DFT results

Formula; Symmetry; Case; Theory; Remark; Result
K2VFCl4; P4/mmm; Co substituting for V, 1 in 4; DFT (r2SCAN); -; "density of states within about 0.4 eV of the Fermi level 0.336 states/eV per atom; spin polarisation near the Fermi level 50.10 %; net spin moment of the cell 8.31 μB; largest spin moment on one atom 2.667 μB"
Cr4GeSe8; R-3m; substitutional manganese impurity at the chromium site (site 2 of 2), 1 in 8; r2SCAN+rVV10; -; "density of states within about 0.4 eV of the Fermi level 0.382 states/eV per atom; spin polarisation near the Fermi level 61.29 %; net spin moment of the cell 21.36 μB; largest spin moment on one atom 3.421 μB"
NiPd7Al8; R3; -; DFT (PBEsol); -; "density of states within about 0.4 eV of the Fermi level 0.298 states/eV per atom; energy of mixing from PdAl and NiAl in the P213 structure 10.21 meV/atom"
Y2RuIr3Si4; C222; substitutional antimony impurity at the silicon site (site 2 of 3), 1 in 12; DFT (r2SCAN); -; density of states within about 0.4 eV of the Fermi level 0.431 states/eV per atom
Fe2AlB2 MAB phase; -; substitutional zinc impurity at the aluminum site, 20% Zn; DFT (LDA); -; "density of states within about 0.4 eV of the Fermi level 0.486 states/eV per atom; spin polarisation near the Fermi level -7.24 %; net spin moment of the cell 12.65 μB; largest spin moment on one atom 1.320 μB"
TaNb4Ga3; C2/c; neutral missing niobium atom, 32-atom cell; DFT (PBEsol); -; density of states within about 0.4 eV of the Fermi level 0.676 states/eV per atom
ordered In0.625Ga0.375Te; I4/mmm; neutral missing gallium atom (site 2 of 2), 32-atom cell; DFT (LDA); -; density of states within about 0.4 eV of the Fermi level 0.386 states/eV per atom
hcp Ni; P63/mmc; Ir substituting for Ni, 6.25% Ir; hybrid DFT (HSE06); doubtful: the cell isn't fully relaxed; "density of states within about 0.4 eV of the Fermi level 0.287 states/eV per atom; spin polarisation near the Fermi level -23.28 %; net spin moment of the cell 14.53 μB; largest spin moment on one atom 1.181 μB"
Fe4Pt3Ni7; P4/mmm; Li substituting for Ni (site 4 of 4), 14.3% Li; DFT (r2SCAN); -; "density of states within about 0.4 eV of the Fermi level 0.868 states/eV per atom; spin polarisation near the Fermi level -59.32 %; net spin moment of the cell 16.8 μB; largest spin moment on one atom 2.972 μB"
Co2AuSe4; I41/amd; -; optB88-vdW; -; density of states within about 0.4 eV of the Fermi level 0.450 states/eV per atom
TaZrS4; P2/m; neutral S vacancy (next to 1 Ta and 2 Zr), 24-atom cell; r2SCAN+D3(BJ); -; density of states within about 0.4 eV of the Fermi level 0.415 states/eV per atom
TaNbSi3C5; P3m1; Hf substituting for Ta, 1 in 4; OFR2; -; density of states within about 0.4 eV of the Fermi level 0.309 states/eV per atom
MoSi2-type Ti2Pd; I4/mmm; substitutional ruthenium impurity at the titanium site, 1 in 18; DFT (PBEsol); -; density of states within about 0.4 eV of the Fermi level 0.864 states/eV per atom
La2CoPd3Ge4; P4mm; -; DFT (r2SCAN); -; density of states within about 0.4 eV of the Fermi level 0.617 states/eV per atom
Heusler NbRu2Al; -; substitutional gallium impurity at the ruthenium site, 1 in 16; DFT (r2SCAN); -; density of states within about 0.4 eV of the Fermi level 0.385 states/eV per atom
La3YIn4; P4/mmm; neutral missing yttrium atom, 32-atom cell; DFT (PBEsol); -; density of states within about 0.4 eV of the Fermi level 0.849 states/eV per atom
Sc5GeTe5; P-1; substitutional bromine impurity at the tellurium site (site 3 of 3), 1 in 15; DFT (PBEsol); -; density of states within about 0.4 eV of the Fermi level 0.339 states/eV per atom
Ca2TiNi3As4; C222; substitutional tin impurity at the arsenic site (site 2 of 3), 1 in 12; DFT (r2SCAN); -; density of states within about 0.4 eV of the Fermi level 0.454 states/eV per atom
SnGe4Si; Pm; substitutional antimony impurity at the tin site (next to 3 Ge and 1 Si), 1 in 4; DFT (PBEsol); -; density of states within about 0.4 eV of the Fermi level 0.190 states/eV per atom
Mg14GaSn; Amm2; neutral interstitial hydrogen atom, 32-atom cell; hybrid DFT (HSE06); -; density of states within about 0.4 eV of the Fermi level 0.327 states/eV per atom
TaReS4; P-1; substitutional bromine impurity at the sulfur site (site 3 of 4), 1 in 24; MGGAC; -; density of states within about 0.4 eV of the Fermi level 0.227 states/eV per atom
VSnS4; P21/c; neutral sulfur antisite on the vanadium site, 24-atom cell; BLYP; -; "density of states within about 0.4 eV of the Fermi level 0.404 states/eV per atom; spin polarisation near the Fermi level 18.38 %; net spin moment of the cell 1.484 μB; largest spin moment on one atom 1.127 μB"
V2Pd; P4/nmm; -; hybrid DFT (HSE06); -; density of states within about 0.4 eV of the Fermi level 0.621 states/eV per atom
MgCr6P4; P-6m2; -; HISS; -; "density of states within about 0.4 eV of the Fermi level 0.256 states/eV per atom; spin polarisation near the Fermi level -48.19 %; largest spin moment on one atom 2.537 μB"